Compound & Space group & System & Functional & Remark & Result \\
\hline
α-Ga2O3 & R-3c & W on Ga's site, charge +3, no free-carrier scattering, 1e20 defects/cm³, averaged over directions & HSE06 (partly with r2SCAN force constants) + T-matrix and Boltzmann transport & the same calculation in r2SCAN missed its lab check on dopants that give free carriers; the defect's scattering is probably a little low & lattice thermal conductivity at 300 K (free paths limited by boundaries to 20 nm) 4.81 W/(m K); lattice thermal conductivity at 300 K (free paths limited by boundaries to 100 nm) 6.75 W/(m K); lattice thermal conductivity at 300 K (free paths limited by boundaries to 1000 nm) 9.43 W/(m K) \\
monoclinic HfO2 & P21/c & interstitial Fe, charge +2, 2 unpaired electrons, no free-carrier scattering, averaged over directions & r2SCAN + T-matrix and Boltzmann transport & this method missed its lab check on dopants that give free carriers; the defect's scattering is probably a little low; leaves out scattering by the defect's spin or reorientation; the host's anharmonic force constants fit less well than usual & lattice thermal conductivity at 300 K (1e17 defects/cm³) 13.0 W/(m K); lattice thermal conductivity at 300 K (1e18 defects/cm³) 13.0 W/(m K); lattice thermal conductivity at 300 K (1e19 defects/cm³) 12.8 W/(m K); lattice thermal conductivity at 300 K (1e20 defects/cm³) 11.0 W/(m K); lattice thermal conductivity at 300 K (1e21 defects/cm³) 6.17 W/(m K) \\
4H-silicon carbide & - & point defect Asᵢ, 4H polytype, charge +5, no free-carrier scattering, 1e20 defects/cm³, averaged over directions & HSE06 (partly with r2SCAN force constants) + T-matrix and Boltzmann transport & the same calculation in r2SCAN missed its lab check on dopants that give free carriers; the defect's scattering is probably a little low; from a small supercell, whose images affect the defect strongly & lattice thermal conductivity at 300 K (with only the defect's force-constant change, as if it had no mass) 256 W/(m K) \\
wurtzite gallium nitride & - & point defect Nb_Ga, charge +1, 1 unpaired electron, no free-carrier scattering, 1e20 defects/cm³, averaged over directions & HSE06 (partly with r2SCAN force constants) + T-matrix and Boltzmann transport & the same calculation in r2SCAN missed its lab check on dopants that give free carriers; the defect's scattering is probably a little low; leaves out scattering by the defect's spin or reorientation; from a small supercell, whose images affect the defect strongly & lattice thermal conductivity at 300 K (with only the defect's force-constant change) 112 W/(m K) \\